DFT results

r²SCAN + T-matrix and Boltzmann transport predicts that a Hf_B center in cubic BAs [F-43m] (1×10²⁰ cm⁻³ defects in the +1 charge state, Hf displaced from the lattice site on relaxation, without phonon–carrier scattering) (remark: this method missed its lab check on dopants that give free carriers) has a LTC at 300 K with a 20 nm boundary MFP of 14.8 W/m·K, a LTC at 300 K with a 100 nm boundary MFP of 29.6 W/m·K and a LTC at 300 K with a 1000 nm boundary MFP of 43.8 W/m·K.

PBEsol (partly with r²SCAN force constants) + T-matrix and Boltzmann transport gives Bi on Ge's site in zinc-blende GeSi [F-43m] (ordered model, charge +1, no free-carrier scattering, 1e20 defects/cm³) (remark: the same calculation in r2SCAN missed its lab check on dopants that give free carriers; the real, disordered material conducts heat much less well) a phonon thermal conductivity at 300 K with the defect's mass mismatch but unchanged force constants of 42.3 W/m·K and a lattice thermal conductivity at 300 K with defect scattering from force-constant changes only of 89.0 W/m·K.